{"compound": "HgMnSeTe", "space_group": "P3m1", "method": "LDA", "ΔE_f [eV/atom]": 0.1}
{"compound": "monoclinic KCrV₂O₇", "space_group": "P2/c", "method": "PBE+U", "magnetic moment [Bohr magnetons per atom]": 0.3}